{"compound": "otherwise H-saturated Si(110)", "system": "reaction SiH4(g) → SiH3* + H* (dissociative adsorption) at two top atoms that surface each other across a trough (bare Si and bare Si), 1.25 nm² cell", "method": "r2SCAN+rVV10", "d(Si–Si) at the TS (bond formed) [Å]": 2.98, "TS distance between the H and Si atoms that become bonded [Å]": 2.18, "R(Si-H) in the transition-state geometry, bond broken [Å]": 1.57, "minimum possible magnitude of the imaginary frequency at the saddle point [1/cm]": 398}
{"compound": "gas-phase dissociative ionization e⁻ + NbO(OMe)3 → NbO(OMe)2 + OCH3⁺ (rearranged) + 2 e⁻", "method": "B2GP-PLYP-D3(BJ)//ωB97X-D3(BJ)", "remark": "not checked against measurements", "thermochemical onset at 0 K [eV]": 11.87}